According to SG4, a (110) slab of MgHfNiCu [#216] (4.4 Å film) (remark: doubtful: it includes the strain energy of another functional's geometry) has a surface energy per unit area of 1.6 J/m2. At the DFT-LDA level, a neutral germanium vacancy (site 4 of 6) in SnGe6Se3Te4 [#8] (42-atom cell, from the pure elements) (remark: doubtful: it includes the strain energy of another functional's geometry) shows an E_f of 1.0 eV. According to GGA-PBEsol, a neutral lanthanum vacancy (next to 1 Pt, 3 S and 2 Se) in La4PtSeS2 [#10] (32-atom cell, from the pure elements) has an E_f of 3.2 eV. At the r²SCAN level, a neutral Rh vacancy in Zr3MoRh2 [P4/mmm] (24-atom cell) shows a density of states N(E) averaged over approximately E_F ± 0.4 eV of 0.746 states/eV per atom.